First-principles data

We ran r²SCAN on ScRh2Ga3 [Cmcm] and found that its 3d orbital population per Sc atom (occupied states) is 1.7, its scandium 3d band centre (filled states only, Fermi level at zero) is -2.09 eV, its 4d orbital population per Rh atom (occupied states) is 8.4, its rhodium 4d band centre (filled states only, Fermi level at zero) is -2.96 eV, its 4s orbital population per Ga atom (occupied states) is 1.1 and its gallium 4s band centre (filled states only, Fermi level at zero) is -7.05 eV.
We ran r²SCAN on Ba₆PtIn₂ [P2₁/c] and found that its 5p orbital population per In atom (occupied states) is 3.3 and its indium 5p band centre (filled states only, Fermi level at zero) is -0.74 eV.
When weberite-type Dy₃TaO₇ [C222₁] is calculated with r²SCAN, the 5d orbital population per Dy atom (occupied states) is 1.2, the mean energy of the filled dysprosium 5d states measured from the valence band edge is -2.55 eV, the 5d orbital population per Ta atom (occupied states) is 2.3, the mean energy of the filled tantalum 5d states measured from the valence band edge is -4.08 eV, the 2p orbital population per O atom (occupied states) is 4.9 and the mean energy of the filled oxygen 2p states measured from the valence band edge is -2.16 eV.
We ran r²SCAN on Eu₂InSbO₇ [Imma] and found that its 5p orbital population per In atom (occupied states) is 0.7, its mean energy of the filled indium 5p states measured from the valence band edge is -3.34 eV, its 5s orbital population per Sb atom (occupied states) is 0.7, its mean energy of the filled antimony 5s states measured from the valence band edge is -8.19 eV, its 5p orbital population per Sb atom (occupied states) is 1.1 and its mean energy of the filled antimony 5p states measured from the valence band edge is -4.91 eV.
When In₇Br₉ [Pa3̄] is calculated with r²SCAN+rVV10, the 5s orbital population per In atom (occupied states) is 1.7, the mean energy of the filled indium 5s states measured from the valence band edge is -2.70 eV, the 5p orbital population per In atom (occupied states) is 1.0, the 4p orbital population per Br atom (occupied states) is 5.3 and the mean energy of the filled bromine 4p states measured from the valence band edge is -2.67 eV.
When BaAg₂TeSe₄ [I222] is calculated with r²SCAN+rVV10, the 5p orbital population per Te atom (occupied states) is 3.3, the 4p orbital population per Se atom (occupied states) is 4.8 and the selenium 4p band centre (filled states only, Fermi level at zero) is -3.35 eV.
When MgPd₄Al₃ [P4/mmm] is calculated with r²SCAN, the 4d orbital population per Pd atom (occupied states) is 9.4, the palladium 4d band centre (filled states only, Fermi level at zero) is -3.90 eV, the 3p orbital population per Al atom (occupied states) is 2.3 and the aluminum 3p band centre (filled states only, Fermi level at zero) is -3.96 eV.
We ran r²SCAN+rVV10 on Cs₂KYCl₆ [P2₁/c] and found that its 5p orbital population per Cs atom (occupied states) is 6.0, its mean energy of the filled cesium 5p states measured from the valence band edge is -5.70 eV, its 3p orbital population per K atom (occupied states) is 6.0, its mean energy of the filled potassium 3p states measured from the valence band edge is -10.70 eV, its 4d orbital population per Y atom (occupied states) is 1.6 and its 3p orbital population per Cl atom (occupied states) is 5.6.